Calculated properties

W2Mo [P-3m1], +3% biaxial strain in the (0001) plane, other dimensions held
functional: PBEsol
minimum optical phonon frequency ω_min at the Γ point (imaginary modes negative): 143.9 cm^-1

fluorite-type CoSi2 [Fm-3m], -1.6% biaxial strain in the (001) plane
functional: GFN1-xTB (tight binding)
minimum optical phonon frequency ω_min at the Γ point (imaginary modes negative): 285.4 cm^-1

rock-salt LiCl [Fm-3m], -1% biaxial strain in the (001) plane
functional: PBE+D3(BJ)
minimum optical phonon frequency ω_min at the Γ point (imaginary modes negative): 205.0 cm^-1

InB2N2P [P3m1, #156]
functional: PBE
minimum optical phonon frequency ω_min at the Γ point (imaginary modes negative): 120.2 cm^-1

BSc2N3 [P3m1, #156]
functional: MACE-MPA-0 (machine-learned potential)
minimum optical phonon frequency ω_min at the Γ point (imaginary modes negative): -276.2 cm^-1

ordered W0.5Mo0.5O3 [P4mm, #99], +1.5% biaxial strain in the (001) plane
functional: PBE
remark: doubtful
minimum optical phonon frequency ω_min at the Γ point (imaginary modes negative): -427.7 cm^-1

Na3As-type trirubidium antimonide
functional: revPBE+D3
minimum optical phonon frequency ω_min at the Γ point (imaginary modes negative): 30.71 cm^-1

PtIrSi2 [Pmn2_1, #31]
functional: PET-OMat-S (machine-learned potential)
minimum optical phonon frequency ω_min at the Γ point (imaginary modes negative): 59.37 cm^-1

GeSi3 [Pmn21], -0.75% biaxial strain in the (001) plane
functional: LDA
minimum optical phonon frequency ω_min at the Γ point (imaginary modes negative): 98.13 cm^-1

ordered W0.5Mo0.5S2, 2D form, +2% biaxial strain in its plane
functional: GFN1-xTB (tight binding)
minimum optical phonon frequency ω_min at the Γ point (imaginary modes negative): 111.1 cm^-1

BAlNAs [Pmc2_1, #26]
functional: MACE-MPA-0 (machine-learned potential)
minimum optical phonon frequency ω_min at the Γ point (imaginary modes negative): 105.2 cm^-1

In3PAs2 [Pmm2, #25]
functional: GFN1-xTB (tight binding)
minimum optical phonon frequency ω_min at the Γ point (imaginary modes negative): 13.38 cm^-1